Calculated properties

Q: What does r2SCAN molecular dynamics give for the recoil ejection of S from the surface of initially clean Mo(110) surface with S at a coverage of 4.8 × 10¹⁴ cm⁻² (PKA: outermost S with 3 S–Mo bonds to the surface, E_PKA = 6.297 eV, direction: outward normal, cell: 0.84 nm², temperature: 0 K, one trajectory)?
A: The highest force resisting the escape of S from the surface is 4.15 eV/Å, the outward normal displacement of S at peak force is 0.70 Å, the emission angle with respect to the normal at the moment the sulfur escapes the surface is 9 °, the surface-parallel component of the S kinetic energy at escape is 0.01 eV, the slab kinetic energy at the moment of S escape is 0.13 eV and the maximum substrate atom displacement at the moment of S escape is 0.20 Å.